First-principles data

At the revPBE level, orthorhombic CsO in Immm, No. 71 (at 4 GPa) shows a calculated smallest direct gap of 2.115 eV. At the DFT-PBE level, TiSiC2 in R3m shows a volume of 11.8 Å³ per atom.